We ran r2SCAN+rVV10 shifted to the HSE06 gap on C32H20Co2N2O8 (space group C2/m) and found that its refractive index at long wavelengths is 1.87, its electronic permittivity is 3.50, its refractive index at 589 nm is 1.95, its birefringence at long wavelengths is 0.368, its birefringence at 589 nm is 0.465 and its Abbe number is 10.
We ran r2SCAN shifted to the HSE06 gap+SOC on InTlSiF6 (space group P3m1) and found that its refractive index at long wavelengths is 1.74, its electronic permittivity is 3.03, its refractive index at 589 nm is 1.78, its birefringence at long wavelengths is 0.023, its birefringence at 589 nm is 0.025 and its Abbe number is 24.
We ran r2SCAN+rVV10 shifted to the HSE06 gap on TiNiRb2S4 (space group P-1) and found that its refractive index at long wavelengths is 2.09, its electronic permittivity is 4.39, its refractive index at 589 nm is 2.24, its birefringence at long wavelengths is 0.288, its birefringence at 589 nm is 0.388 and its onset of direct absorption at 1 per μm is 2.59 eV.
We ran r2SCAN+rVV10 shifted to the HSE06 gap on Cr2S3 (space group R-3m) and found that its refractive index at long wavelengths is 2.97, its electronic permittivity is 8.82, its refractive index at 589 nm is 3.50, its birefringence at long wavelengths is 0.294, its birefringence at 589 nm is 0.346 and its onset of direct absorption at 1 per μm is 2.38 eV.
When C6H7ClN2O2 (space group P-1) is calculated with r2SCAN+rVV10 shifted to the HSE06 gap, the refractive index at long wavelengths is 1.77, the electronic permittivity is 3.13, the refractive index at 589 nm is 1.83, the birefringence at long wavelengths is 0.505, the birefringence at 589 nm is 0.590 and the Abbe number is 17.
We ran r2SCAN+rVV10 shifted to the HSE06 gap on C13H15Cl4NO4 (space group P21) and found that its refractive index at long wavelengths is 1.71, its electronic permittivity is 2.92, its refractive index at 589 nm is 1.74, its birefringence at long wavelengths is 0.128, its birefringence at 589 nm is 0.144 and its Abbe number is 27.
We ran r2SCAN+rVV10 shifted to the HSE06 gap on C4H10N4S2 (space group P21/c) and found that its refractive index at long wavelengths is 1.76, its electronic permittivity is 3.11, its refractive index at 589 nm is 1.80, its birefringence at long wavelengths is 0.286, its birefringence at 589 nm is 0.318 and its Abbe number is 29.
When ZrCdK2O4 (space group P2/m) is calculated with r2SCAN shifted to the HSE06 gap, the refractive index at long wavelengths is 1.90, the electronic permittivity is 3.62, the refractive index at 589 nm is 1.94, the birefringence at long wavelengths is 0.113, the birefringence at 589 nm is 0.128 and the Abbe number is 32.
When VNb4O12 (space group P1) is calculated with r2SCAN+U shifted to the HSE06 gap, the refractive index at long wavelengths is 2.22, the electronic permittivity is 4.92, the refractive index at 589 nm is 2.29, the birefringence at long wavelengths is 0.120, the birefringence at 589 nm is 0.133 and the Abbe number is 22.
When Ga2CuKCl8 (space group P-3) is calculated with r2SCAN+rVV10 shifted to the HSE06 gap, the refractive index at long wavelengths is 1.77, the electronic permittivity is 3.13, the refractive index at 589 nm is 1.80, the birefringence at long wavelengths is 0.013, the birefringence at 589 nm is 0.015 and the Abbe number is 33.
We ran r2SCAN+rVV10 shifted to the HSE06 gap on CeLiCsBr6 (space group P-31c) and found that its refractive index at long wavelengths is 1.80, its electronic permittivity is 3.26, its refractive index at 589 nm is 1.92, its birefringence at long wavelengths is 0.028, its birefringence at 589 nm is 0.048 and its onset of direct absorption at 1 per μm is 2.84 eV.
We ran r2SCAN+rVV10 shifted to the HSE06 gap on YbBiCl6 (space group C2) and found that its refractive index at long wavelengths is 1.83, its electronic permittivity is 3.33, its refractive index at 589 nm is 1.88, its birefringence at long wavelengths is 0.043, its birefringence at 589 nm is 0.067 and its Abbe number is 11.
When UCaSr2N4 (space group P2/m) is calculated with r2SCAN shifted to the HSE06 gap, the refractive index at long wavelengths is 2.49, the electronic permittivity is 6.20, the refractive index at 589 nm is 2.72, the birefringence at long wavelengths is 0.182, the birefringence at 589 nm is 0.209 and the onset of direct absorption at 1 per μm is 2.54 eV.
We ran r2SCAN shifted to the HSE06 gap on Sn2Mg2KRb3 (space group Pm) and found that its refractive index at long wavelengths is 3.29, its electronic permittivity is 10.8, its refractive index at 589 nm is 3.36, its birefringence at long wavelengths is 0.644, its birefringence at 589 nm is 1.577 and its onset of direct absorption at 1 per μm is 0.84 eV.
When BaV6O11 (space group Cmcm) is calculated with r2SCAN+U shifted to the HSE06 gap, the refractive index at long wavelengths is 2.83, the electronic permittivity is 8.00, the refractive index at 589 nm is 2.66, the birefringence at long wavelengths is 0.280, the birefringence at 589 nm is 0.393 and the onset of direct absorption at 1 per μm is 1.48 eV.
We ran r2SCAN+rVV10 shifted to the HSE06 gap on C18H20B2F6MnN12Sb (space group P-1) and found that its refractive index at long wavelengths is 1.66, its electronic permittivity is 2.74, its refractive index at 589 nm is 1.68, its birefringence at long wavelengths is 0.129, its birefringence at 589 nm is 0.136 and its Abbe number is 44.
When C12H18Cl4N2OZn (space group P-1) is calculated with r2SCAN+rVV10 shifted to the HSE06 gap, the refractive index at long wavelengths is 1.72, the electronic permittivity is 2.96, the refractive index at 589 nm is 1.75, the birefringence at long wavelengths is 0.214, the birefringence at 589 nm is 0.237 and the Abbe number is 31.
When C24H40FeN2O4 (space group P-1) is calculated with r2SCAN+rVV10 shifted to the HSE06 gap, the refractive index at long wavelengths is 1.62, the electronic permittivity is 2.64, the refractive index at 589 nm is 1.64, the birefringence at long wavelengths is 0.033, the birefringence at 589 nm is 0.042 and the Abbe number is 47.
When C8H24O4P2S (space group P42/nmc) is calculated with r2SCAN+rVV10 shifted to the HSE06 gap, the refractive index at long wavelengths is 1.62, the electronic permittivity is 2.61, the refractive index at 589 nm is 1.63, the birefringence at long wavelengths is 0.015, the birefringence at 589 nm is 0.016 and the Abbe number is 65.
We ran r2SCAN+rVV10 shifted to the HSE06 gap on CdICl2 (space group P-1) and found that its refractive index at long wavelengths is 2.00, its electronic permittivity is 3.99, its refractive index at 589 nm is 2.04, its birefringence at long wavelengths is 0.489, its birefringence at 589 nm is 0.633 and its onset of direct absorption at 1 per μm is 1.51 eV.
When VNpCdO6 (space group C2/c) is calculated with r2SCAN shifted to the HSE06 gap, the refractive index at long wavelengths is 2.02, the electronic permittivity is 4.08, the refractive index at 589 nm is 2.08, the birefringence at long wavelengths is 0.295, the birefringence at 589 nm is 0.312 and the Abbe number is 22.
When Sr3Sc4O9 (space group R3) is calculated with r2SCAN shifted to the HSE06 gap, the refractive index at long wavelengths is 1.94, the electronic permittivity is 3.78, the refractive index at 589 nm is 1.98, the birefringence at long wavelengths is 0.042, the birefringence at 589 nm is 0.047 and the Abbe number is 36.
When CuGaAl4Se8 (space group P-42m) is calculated with r2SCAN shifted to the HSE06 gap, the refractive index at long wavelengths is 2.43, the electronic permittivity is 5.91, the refractive index at 589 nm is 2.59, the birefringence at long wavelengths is 0.066, the birefringence at 589 nm is 0.086 and the onset of direct absorption at 1 per μm is 2.38 eV.
When C12H16B2Mg (space group P21/c) is calculated with r2SCAN+rVV10 shifted to the HSE06 gap, the refractive index at long wavelengths is 1.74, the electronic permittivity is 3.04, the refractive index at 589 nm is 1.79, the birefringence at long wavelengths is 0.136, the birefringence at 589 nm is 0.152 and the Abbe number is 22.